Relaxed structures from a DFT study of interstitial Mn inside the layer in free-standing monolayer 2H-MoTe2

They can include metastable forms and reference structures, such as a clean host or a free molecule. Learned potentials proposed many of the starting structures, and made any amorphous part.

A slab (MnMo36Te72, charge +2, net moment 3 μB), relaxed in r2SCAN+rVV10:
109
Lattice="21.2375 0 0 -10.6187 18.3922 0 0 0 20" pbc="T T F"
Te 1.766 5.279 8.092
Te -6.938 14.213 8.108
Te 6.957 14.228 8.099
Te -5.156 17.282 8.105
Te 7.055 2.035 8.205
Te 14.145 2.049 8.211
Te 10.609 2.059 8.194
Te 17.691 2.066 8.216
Te -0.044 2.193 8.188
Te 5.285 5.102 8.207
Te 8.833 5.107 8.211
Te 12.374 5.114 8.2
Te 15.91 5.126 8.204
Te -1.783 5.206 8.171
Te -3.555 8.189 8.195
Te -0.015 8.226 8.208
Te 3.547 8.203 8.207
Te 7.08 8.168 8.194
Te 10.61 8.178 8.208
Te 14.139 8.171 8.192
Te -5.295 11.203 8.209
Te -1.758 11.243 8.19
Te 1.765 11.249 8.192
Te 5.295 11.222 8.204
Te 8.838 11.247 8.206
Te 12.388 11.243 8.204
Te -3.48 14.267 8.206
Te 0.01 14.299 8.191
Te 3.507 14.3 8.214
Te -8.694 17.263 8.166
Te 5.247 17.337 8.157
Te -1.729 17.374 8.211
Te 1.763 17.38 8.197
Te 3.435 1.995 8.3
Te 10.621 14.363 8.291
Te 8.753 17.338 8.296
Mo 10.638 0.026 10
Mo 17.517 0.004 10
Mo 1.434 0.847 9.999
Mo 5.292 3.062 10
Mo 8.83 3.05 10
Mo 12.368 3.073 10
Mo 15.913 3.086 10
Mo -1.816 3.227 10
Mo 1.662 3.45 10
Mo 3.511 6.149 10
Mo 7.053 6.133 10
Mo 10.608 6.131 10
Mo 14.139 6.143 10
Mo -3.546 6.158 10
Mo 0.007 6.17 10
Mo -1.793 9.222 10
Mo 1.769 9.224 10
Mo 5.324 9.189 10.001
Mo 8.831 9.199 10
Mo 12.391 9.203 10
Mo 15.91 9.17 10
Mo -3.516 12.233 10
Mo 3.525 12.249 10.001
Mo -7.058 12.261 10
Mo 0.004 12.264 10
Mo 7.052 12.271 10.001
Mo 10.616 12.252 10
Mo -8.53 15.18 10
Mo 8.546 15.166 10
Mo -5.264 15.29 10
Mo -1.736 15.318 10
Mo 1.744 15.339 10.001
Mo 5.306 15.311 10
Mn 10.614 16.741 9.999
Mo -6.798 18.139 10
Mo -3.533 18.37 10
Mo 3.537 18.377 10
Te 3.435 1.995 11.699
Te 10.621 14.363 11.709
Te 8.754 17.339 11.702
Te 7.055 2.035 11.795
Te 14.145 2.049 11.789
Te 10.609 2.059 11.806
Te 17.691 2.066 11.784
Te -0.044 2.193 11.81
Te 5.285 5.102 11.794
Te 8.833 5.107 11.789
Te 12.374 5.114 11.8
Te 15.91 5.126 11.795
Te -1.783 5.205 11.828
Te -3.556 8.189 11.805
Te -0.015 8.226 11.793
Te 3.546 8.203 11.794
Te 7.08 8.168 11.807
Te 10.61 8.178 11.792
Te 14.139 8.171 11.808
Te -5.295 11.203 11.791
Te -1.758 11.242 11.81
Te 1.765 11.249 11.809
Te 5.295 11.222 11.798
Te 8.839 11.246 11.795
Te 12.388 11.243 11.796
Te -3.481 14.267 11.795
Te 0.01 14.299 11.81
Te 3.507 14.3 11.787
Te -8.694 17.263 11.833
Te 5.248 17.338 11.843
Te -1.729 17.374 11.79
Te 1.763 17.38 11.803
Te 1.766 5.279 11.908
Te -6.938 14.213 11.891
Te 6.957 14.228 11.902
Te -5.156 17.282 11.895

A slab (MnMo36Te72, charge +2, net moment 1 μB), relaxed in r2SCAN+rVV10:
109
Lattice="21.2375 0 0 -10.6187 18.3922 0 0 0 20" pbc="T T F"
Te 1.767 5.281 8.093
Te -6.938 14.213 8.108
Te 6.958 14.228 8.1
Te -5.157 17.283 8.105
Te 7.054 2.036 8.205
Te 14.145 2.049 8.212
Te 10.608 2.059 8.194
Te 17.69 2.063 8.214
Te -0.042 2.198 8.186
Te 5.284 5.103 8.207
Te 8.833 5.106 8.211
Te 12.374 5.114 8.2
Te 15.91 5.125 8.204
Te -1.782 5.204 8.175
Te -3.555 8.188 8.195
Te -0.015 8.229 8.206
Te 3.546 8.205 8.207
Te 7.079 8.167 8.193
Te 10.61 8.177 8.208
Te 14.14 8.17 8.192
Te -5.296 11.203 8.209
Te -1.758 11.244 8.191
Te 5.294 11.222 8.203
Te 8.838 11.246 8.207
Te 12.388 11.242 8.204
Te 1.765 11.251 8.192
Te -3.481 14.268 8.206
Te 0.01 14.301 8.19
Te 3.508 14.301 8.215
Te -8.695 17.263 8.167
Te 5.249 17.337 8.154
Te -1.729 17.375 8.211
Te 1.764 17.381 8.198
Te 3.433 1.996 8.3
Te 10.622 14.36 8.29
Te 8.752 17.338 8.3
Mo 10.638 0.027 10
Mo 17.512 0.004 10
Mo 1.431 0.847 10
Mo 8.829 3.05 10
Mo 5.29 3.062 10
Mo 12.368 3.072 10
Mo 15.914 3.085 10
Mo -1.82 3.218 10
Mo 1.661 3.45 10
Mo 7.053 6.133 10
Mo 10.608 6.131 10
Mo 14.14 6.142 10
Mo -3.547 6.157 10
Mo 0.01 6.176 10
Mo 3.511 6.151 10
Mo -1.793 9.222 10
Mo 1.767 9.226 10
Mo 5.323 9.19 10
Mo 8.831 9.198 10
Mo 12.391 9.202 10
Mo 15.911 9.169 10
Mo -3.518 12.234 10
Mo 3.526 12.249 10
Mo -7.059 12.261 10
Mo 0.003 12.266 10
Mo 7.05 12.271 10.001
Mo 10.617 12.251 10
Mo -8.53 15.177 10
Mo 8.548 15.161 10.001
Mo -5.265 15.292 10
Mo -1.736 15.319 10
Mo 1.744 15.34 10
Mo 5.308 15.314 10
Mn 10.615 16.736 10
Mo -6.798 18.139 10
Mo -3.534 18.37 10
Mo 3.541 18.375 10
Te 3.433 1.995 11.699
Te 10.623 14.36 11.711
Te 8.753 17.338 11.699
Te 7.054 2.036 11.795
Te 14.145 2.049 11.788
Te 10.608 2.059 11.807
Te 17.69 2.063 11.786
Te -0.043 2.197 11.813
Te 5.284 5.103 11.794
Te 8.833 5.106 11.789
Te 12.374 5.114 11.8
Te 15.911 5.125 11.796
Te -1.782 5.204 11.824
Te -3.555 8.188 11.805
Te -0.015 8.228 11.794
Te 3.546 8.205 11.794
Te 7.079 8.167 11.807
Te 10.61 8.177 11.792
Te 14.14 8.17 11.808
Te -5.296 11.203 11.791
Te -1.758 11.243 11.81
Te 5.294 11.221 11.798
Te 8.838 11.245 11.794
Te 12.388 11.242 11.796
Te 1.764 11.251 11.809
Te -3.481 14.268 11.795
Te 0.01 14.301 11.81
Te 3.508 14.301 11.786
Te -8.695 17.263 11.832
Te 5.249 17.337 11.846
Te -1.729 17.375 11.79
Te 1.764 17.381 11.803
Te 1.766 5.281 11.907
Te -6.938 14.213 11.892
Te 6.958 14.228 11.902
Te -5.157 17.283 11.894

A slab (MnMo36Te72, charge +2, net moment 5 μB), relaxed in r2SCAN+rVV10:
109
Lattice="21.2375 0 0 -10.6187 18.3922 0 0 0 20" pbc="T T F"
Te 1.772 5.302 8.09
Te -6.972 14.216 8.119
Te 6.992 14.234 8.129
Te -5.178 17.283 8.098
Te 7.057 2.034 8.205
Te 14.148 2.046 8.206
Te 10.611 2.055 8.194
Te 17.7 2.054 8.22
Te -0.028 2.21 8.197
Te 5.289 5.111 8.204
Te 8.835 5.102 8.211
Te 12.38 5.106 8.201
Te 15.919 5.117 8.205
Te -1.775 5.208 8.176
Te -3.553 8.19 8.198
Te -0.015 8.24 8.203
Te 3.55 8.215 8.207
Te 7.08 8.166 8.191
Te 10.613 8.166 8.207
Te 14.147 8.16 8.19
Te -5.295 11.203 8.204
Te -1.76 11.25 8.187
Te 5.294 11.227 8.197
Te 8.837 11.231 8.211
Te 12.396 11.226 8.209
Te 1.763 11.258 8.191
Te -3.502 14.272 8.214
Te 0.005 14.306 8.192
Te 3.519 14.302 8.218
Te -8.739 17.239 8.175
Te 5.24 17.341 8.157
Te 8.713 17.301 8.228
Te -1.741 17.375 8.209
Te 1.758 17.378 8.196
Te 3.451 2.01 8.295
Te 10.624 14.304 8.251
Mo 10.63 0.023 10
Mo 1.474 0.877 10
Mo 8.833 3.045 10
Mo 5.305 3.073 10
Mo 12.375 3.065 10
Mo 15.916 3.075 10
Mo -1.815 3.221 10
Mo 1.677 3.479 10
Mo 7.057 6.134 10
Mo 10.612 6.122 10
Mo 14.148 6.134 10
Mo -3.543 6.157 10
Mo 0.015 6.194 10
Mo 3.518 6.163 10
Mo -1.791 9.231 10
Mo 1.767 9.234 10
Mo 5.329 9.2 10
Mo 8.833 9.184 10
Mo 12.398 9.184 10
Mo 15.908 9.172 10
Mo -3.523 12.229 10
Mo 3.529 12.248 10
Mo 10.62 12.246 10
Mo -7.048 12.264 10
Mo -0.001 12.27 10
Mo 7.044 12.266 10
Mo -8.619 15.142 10
Mo 8.658 15.165 10
Mo -5.302 15.301 10
Mo -1.746 15.325 10
Mo 1.748 15.34 10
Mo 5.32 15.32 10
Mn 10.531 17.168 10
Mo -6.801 18.144 10
Mo -3.549 18.366 10
Mo 3.531 18.379 10
Mo 6.904 18.374 10
Te 3.451 2.01 11.705
Te 10.624 14.304 11.749
Te 7.057 2.034 11.795
Te 14.148 2.046 11.794
Te 10.611 2.055 11.806
Te 17.7 2.053 11.78
Te -0.028 2.21 11.803
Te 5.289 5.111 11.796
Te 8.835 5.102 11.789
Te 12.38 5.106 11.799
Te 15.919 5.117 11.795
Te -1.775 5.208 11.824
Te -3.553 8.19 11.802
Te -0.015 8.24 11.796
Te 3.55 8.216 11.793
Te 7.08 8.166 11.809
Te 10.613 8.166 11.793
Te 14.147 8.16 11.81
Te -5.295 11.203 11.796
Te -1.76 11.25 11.813
Te 5.294 11.227 11.803
Te 8.837 11.231 11.789
Te 12.396 11.226 11.79
Te 1.763 11.258 11.808
Te -3.502 14.272 11.785
Te 0.005 14.306 11.808
Te 3.519 14.302 11.782
Te -8.739 17.239 11.825
Te 5.24 17.341 11.843
Te 8.713 17.301 11.772
Te -1.741 17.375 11.791
Te 1.758 17.378 11.804
Te 1.772 5.302 11.91
Te -6.972 14.216 11.88
Te 6.992 14.234 11.871
Te -5.178 17.283 11.902

A slab (MnMo36Te72, charge +2, net moment 1 μB), relaxed in r2SCAN+rVV10:
109
Lattice="21.2375 0 0 -10.6187 18.3922 0 0 0 20" pbc="T T F"
Te -1.768 5.256 8.081
Te -8.721 17.299 8.081
Te 5.186 17.3 8.081
Te 3.562 2.033 8.2
Te 7.091 2.049 8.195
Te 10.611 2.049 8.194
Te 14.14 2.033 8.2
Te 1.771 5.134 8.201
Te 5.314 5.112 8.211
Te 8.851 5.112 8.198
Te 12.388 5.112 8.212
Te 15.931 5.134 8.2
Te -3.553 8.206 8.212
Te 0.017 8.206 8.211
Te 3.55 8.182 8.195
Te 7.083 8.174 8.198
Te 10.619 8.174 8.198
Te 14.152 8.182 8.194
Te -5.301 11.244 8.192
Te -1.768 11.248 8.197
Te 1.766 11.244 8.192
Te 5.31 11.23 8.194
Te 8.851 11.238 8.212
Te 12.392 11.23 8.194
Te -7.059 14.278 8.211
Te -3.531 14.303 8.197
Te -0.005 14.302 8.196
Te 3.523 14.278 8.211
Te 7.06 14.295 8.2
Te 10.642 14.295 8.199
Te -5.273 17.37 8.211
Te -1.768 17.365 8.193
Te 1.738 17.37 8.211
Te 0.025 2.058 8.262
Te 17.678 2.058 8.264
Te 8.852 17.346 8.263
Mo 7.11 0.012 10
Mo 10.591 0.013 10
Mn 19.471 1.023 10
Mo 1.836 3.103 10
Mo 5.322 3.052 10
Mo 8.851 3.069 9.999
Mo 12.38 3.05 10
Mo 15.864 3.105 10
Mo -1.767 3.439 10
Mo -3.513 6.145 10
Mo -0.024 6.147 10.001
Mo 3.534 6.149 10
Mo 7.09 6.137 9.999
Mo 10.612 6.137 9.999
Mo 14.169 6.149 10
Mo -1.767 9.215 10
Mo 1.796 9.217 10
Mo 5.314 9.196 9.999
Mo 8.851 9.187 9.999
Mo 12.388 9.196 9.999
Mo 15.905 9.218 10
Mo 3.537 12.231 9.999
Mo 14.166 12.231 9.999
Mo -3.535 12.264 10
Mo -0.001 12.265 9.999
Mo 7.062 12.261 9.999
Mo 10.64 12.262 9.999
Mo -8.823 15.342 10
Mo -5.292 15.32 10
Mo -1.768 15.325 9.999
Mo 1.755 15.319 9.999
Mo 5.287 15.343 9.999
Mo 8.852 15.252 9.999
Mo -10.292 18.207 10
Mo 6.759 18.207 10
Mo -7.077 18.365 10
Mo 3.543 18.365 10
Te 0.025 2.058 11.738
Te 17.678 2.058 11.736
Te 8.851 17.345 11.736
Te 3.562 2.033 11.8
Te 7.091 2.049 11.804
Te 10.611 2.049 11.805
Te 14.14 2.033 11.8
Te 1.772 5.134 11.8
Te 5.314 5.112 11.788
Te 8.851 5.112 11.801
Te 12.388 5.112 11.787
Te 15.93 5.134 11.8
Te -3.553 8.206 11.788
Te 0.018 8.207 11.789
Te 3.551 8.182 11.804
Te 7.083 8.175 11.8
Te 10.619 8.175 11.801
Te 14.151 8.182 11.805
Te -5.302 11.244 11.807
Te -1.768 11.249 11.802
Te 1.766 11.244 11.806
Te 5.31 11.23 11.805
Te 8.851 11.238 11.787
Te 12.392 11.23 11.804
Te -7.059 14.277 11.788
Te -3.531 14.303 11.802
Te -0.005 14.302 11.803
Te 3.523 14.277 11.788
Te 7.06 14.295 11.799
Te 10.642 14.294 11.8
Te -5.273 17.37 11.789
Te -1.768 17.365 11.807
Te 1.738 17.37 11.788
Te -1.768 5.256 11.919
Te -8.721 17.298 11.919
Te 5.186 17.299 11.919

A slab (MnMo36Te72, net moment 3 μB), relaxed in r2SCAN+rVV10:
109
Lattice="21.2375 0 0 -10.6187 18.3922 0 0 0 20" pbc="T T F"
Te -1.772 5.264 8.096
Te -8.716 17.291 8.096
Te 5.172 17.291 8.097
Te 3.559 2.028 8.207
Te 7.089 2.044 8.206
Te 10.605 2.044 8.206
Te 14.135 2.028 8.207
Te 1.766 5.134 8.207
Te 5.306 5.107 8.22
Te 8.847 5.111 8.211
Te 12.388 5.107 8.221
Te 15.927 5.134 8.207
Te -3.554 8.214 8.214
Te 0.01 8.213 8.214
Te 3.545 8.182 8.206
Te 7.08 8.171 8.21
Te 10.614 8.171 8.21
Te 14.149 8.183 8.206
Te -5.305 11.243 8.202
Te 1.761 11.242 8.203
Te 5.303 11.228 8.205
Te 8.847 11.24 8.221
Te 12.391 11.228 8.205
Te -1.772 11.252 8.206
Te -7.053 14.274 8.215
Te -3.53 14.298 8.206
Te -0.013 14.297 8.206
Te 3.509 14.273 8.215
Te 7.054 14.292 8.207
Te 10.64 14.292 8.206
Te -5.271 17.36 8.214
Te -1.772 17.362 8.203
Te 1.727 17.36 8.215
Te 0.026 2.059 8.261
Te 17.668 2.059 8.262
Te 8.847 17.338 8.262
Mo 7.103 0.003 10.006
Mo 10.59 0.003 10.006
Mn 19.465 1.021 9.991
Mo 5.321 3.048 10.004
Mo 12.373 3.047 10.005
Mo 1.83 3.1 9.999
Mo 8.847 3.068 10.007
Mo 15.864 3.101 9.999
Mo -1.771 3.424 9.996
Mo 3.53 6.149 10.004
Mo 7.08 6.131 10.007
Mo 10.613 6.132 10.007
Mo 14.164 6.15 10.004
Mo -3.517 6.165 10.001
Mo -0.027 6.165 10.001
Mo -1.772 9.224 10.005
Mo 1.784 9.216 10.006
Mo 5.311 9.193 10.006
Mo 8.847 9.19 10.007
Mo 12.382 9.193 10.006
Mo 15.909 9.217 10.005
Mo 3.528 12.235 10.006
Mo 14.166 12.235 10.006
Mo -3.539 12.262 10.007
Mo -0.005 12.263 10.007
Mo 7.055 12.257 10.004
Mo 10.638 12.258 10.004
Mo -8.809 15.329 10.001
Mo -5.286 15.312 10.005
Mo -1.772 15.322 10.007
Mo 1.742 15.311 10.006
Mo 5.265 15.33 10.002
Mo 8.847 15.254 9.999
Mo -10.309 18.212 9.996
Mo 6.766 18.212 9.997
Mo -7.062 18.351 10.002
Mo 3.52 18.352 10.002
Te 0.022 2.056 11.73
Te 17.672 2.057 11.73
Te 8.847 17.342 11.73
Te 3.555 2.028 11.796
Te 7.087 2.044 11.806
Te 10.607 2.044 11.806
Te 14.139 2.028 11.797
Te 1.764 5.13 11.796
Te 5.304 5.106 11.79
Te 8.847 5.111 11.803
Te 12.39 5.106 11.79
Te 15.93 5.131 11.796
Te -3.553 8.21 11.794
Te 0.009 8.21 11.794
Te 3.544 8.181 11.805
Te 7.08 8.172 11.803
Te 10.614 8.172 11.803
Te 14.15 8.181 11.805
Te -5.306 11.242 11.811
Te 1.762 11.241 11.81
Te 5.304 11.229 11.806
Te 8.847 11.242 11.789
Te 12.39 11.229 11.805
Te -1.772 11.25 11.808
Te -7.056 14.276 11.794
Te -3.532 14.298 11.808
Te -0.012 14.298 11.809
Te 3.512 14.275 11.794
Te 7.056 14.296 11.796
Te 10.638 14.296 11.797
Te -5.274 17.361 11.795
Te -1.772 17.363 11.81
Te 1.731 17.361 11.795
Te -1.772 5.259 11.903
Te -8.721 17.294 11.903
Te 5.177 17.294 11.904

A slab (MnMo36Te72, net moment 1 μB), relaxed in r2SCAN+rVV10:
109
Lattice="21.2375 0 0 -10.6187 18.3922 0 0 0 20" pbc="T T F"
Te -1.765 5.265 8.092
Te -8.711 17.296 8.092
Te 5.182 17.297 8.093
Te 3.561 2.03 8.206
Te 7.094 2.048 8.204
Te 10.614 2.048 8.203
Te 14.148 2.03 8.206
Te 1.769 5.134 8.206
Te 5.311 5.11 8.218
Te 8.854 5.116 8.208
Te 12.397 5.11 8.219
Te 15.939 5.134 8.205
Te -3.546 8.216 8.213
Te 0.017 8.216 8.213
Te 3.551 8.185 8.205
Te 7.087 8.176 8.208
Te 10.621 8.176 8.208
Te 14.157 8.186 8.204
Te -5.298 11.247 8.201
Te 1.769 11.247 8.202
Te 5.311 11.233 8.205
Te 8.854 11.247 8.221
Te 12.397 11.234 8.205
Te -1.764 11.256 8.204
Te -7.047 14.279 8.214
Te -3.523 14.302 8.204
Te -0.006 14.302 8.204
Te 3.518 14.279 8.215
Te 7.063 14.303 8.208
Te 10.645 14.302 8.206
Te -5.265 17.364 8.213
Te -1.764 17.366 8.202
Te 1.737 17.364 8.214
Te 0.013 2.051 8.269
Te 17.696 2.051 8.27
Te 8.855 17.364 8.27
Mo 7.11 0.007 10.004
Mo 10.599 0.008 10.004
Mn 19.473 1.025 9.993
Mo 12.383 3.049 10.002
Mo 1.829 3.1 9.999
Mo 5.325 3.05 10.002
Mo 8.855 3.073 10.004
Mo 15.879 3.101 9.999
Mo -1.764 3.431 9.997
Mo 7.087 6.135 10.004
Mo 10.621 6.136 10.004
Mo -3.507 6.165 10
Mo -0.023 6.167 10.001
Mo 3.534 6.152 10.003
Mo 14.175 6.152 10.002
Mo -5.321 9.22 10.004
Mo -1.764 9.228 10.004
Mo 1.791 9.219 10.004
Mo 5.319 9.197 10.005
Mo 8.855 9.195 10.005
Mo 12.389 9.197 10.004
Mo -7.064 12.24 10.004
Mo 3.536 12.24 10.005
Mo -3.531 12.266 10.005
Mo 0.002 12.267 10.006
Mo 7.062 12.265 10.004
Mo 10.645 12.266 10.004
Mo -8.803 15.338 10.001
Mo -5.279 15.317 10.004
Mo -1.764 15.326 10.005
Mo 1.75 15.315 10.005
Mo 5.273 15.339 10.002
Mo 8.855 15.267 10
Mo -10.299 18.215 9.997
Mo 6.771 18.214 9.998
Mo -7.059 18.354 10.001
Mo 3.532 18.355 10.001
Te 0.011 2.05 11.724
Te 17.698 2.051 11.724
Te 8.855 17.368 11.724
Te 3.558 2.03 11.795
Te 7.093 2.049 11.803
Te 10.615 2.049 11.804
Te 14.151 2.031 11.795
Te 1.767 5.131 11.795
Te 5.31 5.109 11.788
Te 8.854 5.115 11.8
Te 12.399 5.109 11.787
Te 15.941 5.131 11.795
Te -3.546 8.213 11.792
Te 0.016 8.213 11.793
Te 3.551 8.183 11.803
Te 7.087 8.175 11.801
Te 10.621 8.176 11.801
Te 14.158 8.184 11.803
Te -5.298 11.246 11.809
Te 1.769 11.246 11.808
Te 5.312 11.234 11.805
Te 8.854 11.248 11.788
Te 12.397 11.234 11.804
Te -1.765 11.255 11.806
Te -7.049 14.281 11.793
Te -3.524 14.302 11.806
Te -0.005 14.302 11.807
Te 3.52 14.281 11.794
Te 7.064 14.305 11.796
Te 10.644 14.305 11.797
Te -5.268 17.366 11.793
Te -1.764 17.367 11.808
Te 1.739 17.366 11.793
Te -1.765 5.261 11.907
Te -8.715 17.299 11.907
Te 5.186 17.3 11.908

A slab (MnMo36Te72, net moment 5 μB), relaxed in r2SCAN+rVV10:
109
Lattice="21.2375 0 0 -10.6187 18.3922 0 0 0 20" pbc="T T F"
Te 3.635 1.982 8.117
Te -1.795 5.283 8.093
Te -8.705 17.306 8.101
Te 5.181 17.29 8.099
Te 7.111 2.04 8.213
Te 10.622 2.04 8.196
Te 14.143 2.029 8.204
Te 5.313 5.085 8.201
Te 8.853 5.111 8.2
Te 12.386 5.109 8.213
Te 15.927 5.141 8.218
Te -3.566 8.241 8.199
Te -0.009 8.245 8.155
Te 3.534 8.162 8.206
Te 7.071 8.165 8.214
Te 10.61 8.176 8.202
Te 14.142 8.19 8.202
Te 1.764 11.232 8.208
Te 5.305 11.227 8.192
Te 8.844 11.244 8.216
Te 12.383 11.237 8.198
Te -5.315 11.256 8.195
Te -1.777 11.258 8.205
Te -7.053 14.28 8.208
Te -3.522 14.299 8.196
Te -0.005 14.296 8.194
Te 3.515 14.27 8.21
Te 7.06 14.3 8.208
Te 10.641 14.306 8.208
Te -5.255 17.346 8.212
Te -1.756 17.356 8.193
Te 1.738 17.357 8.211
Te 17.66 2.045 8.252
Te 0.046 2.099 8.304
Te 1.73 5.104 8.281
Te 8.865 17.359 8.268
Mo 10.6 0.001 10
Mn 19.465 1.048 9.997
Mo 2.034 2.965 10
Mo 5.314 3.033 10
Mo 12.381 3.049 10
Mo 8.875 3.073 10
Mo 15.873 3.088 10
Mo -1.86 3.461 10
Mo 3.576 6.131 10
Mo 7.076 6.108 10
Mo 10.612 6.137 10
Mo -3.523 6.218 10
Mo 14.151 6.156 10
Mo -0.097 6.288 10
Mo -1.772 9.218 10
Mo 1.743 9.185 10
Mo 5.296 9.201 10
Mo 8.846 9.192 10
Mo 12.375 9.203 10
Mo 15.905 9.232 10
Mo 3.541 12.229 10
Mo 14.158 12.243 10
Mo -3.546 12.27 10
Mo -0.005 12.269 10
Mo 7.052 12.257 10
Mo 10.635 12.265 10
Mo -8.8 15.338 10
Mo -5.278 15.3 10
Mo -1.76 15.319 10
Mo 1.746 15.305 10
Mo 5.265 15.328 10
Mo 8.851 15.269 10
Mo -10.294 18.229 10
Mo 6.776 18.213 10
Mo -7.034 18.368 10
Mo -3.497 18.38 10
Mo 3.526 18.352 10
Te 17.66 2.045 11.748
Te 0.045 2.099 11.695
Te 1.73 5.105 11.719
Te 8.865 17.36 11.732
Te 7.111 2.04 11.787
Te 10.622 2.04 11.803
Te 14.142 2.029 11.796
Te 5.314 5.085 11.799
Te 8.853 5.111 11.799
Te 12.386 5.109 11.787
Te 15.927 5.141 11.782
Te -3.566 8.242 11.801
Te -0.009 8.245 11.845
Te 3.534 8.163 11.793
Te 7.071 8.165 11.786
Te 10.61 8.176 11.798
Te 14.142 8.19 11.798
Te 1.764 11.232 11.792
Te 5.305 11.226 11.807
Te 8.844 11.244 11.784
Te 12.383 11.237 11.802
Te -5.315 11.256 11.805
Te -1.777 11.258 11.795
Te -7.053 14.28 11.792
Te -3.521 14.299 11.804
Te -0.005 14.296 11.806
Te 3.514 14.27 11.79
Te 7.06 14.299 11.792
Te 10.641 14.306 11.793
Te -5.255 17.346 11.788
Te -1.756 17.356 11.807
Te 1.738 17.357 11.789
Te 3.635 1.983 11.883
Te -1.795 5.283 11.907
Te -8.705 17.306 11.899
Te 5.181 17.29 11.901

A slab (MnMo36Te72, net moment 1 μB), relaxed in r2SCAN+rVV10:
109
Lattice="21.2375 0 0 -10.6187 18.3922 0 0 0 20" pbc="T T F"
Te -1.757 5.288 8.123
Te 15.927 5.315 8.11
Te -8.742 17.302 8.109
Te 1.642 17.274 8.104
Te 3.532 2.026 8.21
Te 7.086 2.038 8.197
Te 10.646 2.021 8.21
Te 17.717 2.288 8.163
Te 1.762 5.101 8.205
Te 5.308 5.093 8.213
Te 8.863 5.091 8.216
Te 12.414 5.092 8.207
Te 0.023 8.212 8.208
Te 3.547 8.159 8.202
Te 7.083 8.152 8.198
Te 10.618 8.157 8.202
Te 14.139 8.221 8.21
Te -3.534 8.259 8.198
Te 1.76 11.222 8.186
Te 5.299 11.21 8.216
Te 8.861 11.216 8.221
Te 12.394 11.232 8.186
Te -5.307 11.256 8.194
Te -1.777 11.252 8.195
Te 7.074 14.238 8.172
Te -7.058 14.277 8.21
Te -3.545 14.295 8.19
Te -0.039 14.259 8.199
Te 3.49 14.258 8.212
Te 10.657 14.275 8.201
Te 5.265 17.255 8.23
Te -5.293 17.359 8.209
Te -1.789 17.353 8.214
Te -0.06 2 8.298
Te 14.263 1.975 8.3
Te 8.87 17.304 8.305
Mo 7.078 0.006 10
Mn 19.008 0.801 10
Mo 16.272 0.866 10
Mo 5.316 3.041 10
Mo 8.863 3.035 10
Mo 1.773 3.066 10
Mo 12.408 3.053 10
Mo -1.782 3.407 10
Mo 15.993 3.465 10
Mo 3.526 6.12 10
Mo 7.085 6.118 10
Mo 10.649 6.116 10
Mo -3.537 6.228 10
Mo 0 6.166 10
Mo 14.168 6.171 10
Mo -5.311 9.236 10
Mo -1.76 9.232 10
Mo 1.789 9.206 10
Mo 5.316 9.16 10
Mo 8.85 9.158 10
Mo 12.369 9.214 10
Mo -0.007 12.228 10
Mo 3.495 12.218 10
Mo 7.075 12.237 10
Mo 10.663 12.24 10
Mo 14.16 12.233 10
Mo -3.543 12.269 10
Mo 5.312 15.168 10
Mo 8.84 15.163 10
Mo -8.802 15.335 10
Mo -5.291 15.307 10
Mo -1.792 15.293 10
Mo 1.69 15.31 10
Mo 3.291 18.108 10
Mo -10.375 18.195 10
Mo -7.08 18.359 10
Mo 0.004 18.356 10
Te -0.06 2 11.702
Te 14.263 1.975 11.7
Te 8.87 17.304 11.695
Te 3.532 2.026 11.79
Te 7.086 2.038 11.803
Te 10.646 2.021 11.79
Te 17.717 2.287 11.837
Te 1.762 5.101 11.795
Te 5.308 5.093 11.787
Te 8.863 5.091 11.784
Te 12.414 5.091 11.793
Te 0.023 8.212 11.792
Te 3.547 8.159 11.798
Te 7.083 8.152 11.802
Te 10.618 8.157 11.798
Te 14.139 8.221 11.79
Te -3.534 8.259 11.802
Te 1.76 11.222 11.814
Te 5.299 11.21 11.784
Te 8.861 11.216 11.779
Te 12.394 11.232 11.814
Te -5.307 11.256 11.806
Te -1.777 11.252 11.805
Te 7.074 14.238 11.828
Te -7.058 14.277 11.791
Te -3.545 14.295 11.81
Te -0.039 14.259 11.801
Te 3.49 14.258 11.788
Te 10.657 14.276 11.799
Te 5.265 17.255 11.77
Te -5.293 17.359 11.791
Te -1.789 17.353 11.786
Te -1.757 5.288 11.877
Te 15.927 5.315 11.891
Te -8.742 17.302 11.891
Te 1.642 17.274 11.896
